{"compound": "Y₂O₃ (amorphous)", "system": "reaction Y-O + HBr → Y-Br + H-O of one molecule with one Y-O bond, at one 2.28 Å bond picked for a low transition state and for a low product, with the attacked Y bonded to 5 O, and the leaving O to 4 Y at angles of 92°, 92° and 132° to the bond, before the molecule comes", "method": "r2SCAN+rVV10", "remark": "a learned potential made the glass", "q_Bader(attacked Y) [e]": 2.15, "Bader charge on the leaving O atom [e]": -1.46}